DFT results

Compound & Case & Functional & Remark & Migration energy of the substitutional copper–ruthenium vacancy complex along [2$\bar{1}$$\bar{1}$0] [eV] & Migration energy of the substitutional copper–ruthenium vacancy complex along [01$\bar{1}$0] [eV] & E$_m$ of the Cu interstitial/interstitialcy along [2$\bar{1}$$\bar{1}$0] [eV] & E$_m$ of the Cu interstitial/interstitialcy along [01$\bar{1}$0] [eV] \\
\hline
Cu diffusion along the coincidence interface of Ru(0001) with β-Si3N4(0001) & matched at 25:3 surface cells, rotated by 30°, Si3N4 strained by 2.6% and 2.6% & RPBE & the same calculation in r2SCAN missed its lab check; an idealized interface & 2.26 & 2.26 & 2.17 & 2.17 \\